Pb2SnS2Se in P1, chlorine dopant on a selenium site (next to 3 Pb and 3 Sn), 1 in 6
functional: r2SCAN
remark: doubtful
energy of substitution: -0.14 eV

LaIrSbO6 in P312, nitrogen dopant on an oxygen site, 1 in 18
functional: r2SCAN
remark: doubtful: the reference from which the result counts may be unsound
energy of substitution: 3.20 eV

In3Ga2AlSb6 in P-4m2, Sn substituting for Ga, 1 in 4
functional: MACE-MPA-0+D3(BJ) (machine-learned potential)
energy of substitution: 0.55 eV

δ′-niobium nitride in P63/mmc, barium dopant on a niobium site, 1 in 24
functional: r2SCAN
energy of substitution: 6.07 eV

Pb8SSe6Te in Cmmm, antimony dopant on a selenium site (site 2 of 2), 1 in 12
functional: r2SCAN+rVV10
energy of substitution: 1.98 eV

D024 TiPt3 in P63/mmc, gallium dopant on a platinum site (site 1 of 2), 1 in 24
functional: MACE-MPA-0 (machine-learned potential)
energy of substitution: 0.04 eV

TiAl3-type VPd3, titanium dopant on a vanadium site, 1 in 8
functional: PBEsol
remark: doubtful
energy of substitution: -1.51 eV

W5Mo7 in C2/m, Nb substituting for W (next to 6 Mo and 2 W), 1 in 15
functional: LDA
remark: doubtful: it includes the strain energy of another functional's geometry
energy of substitution: -0.37 eV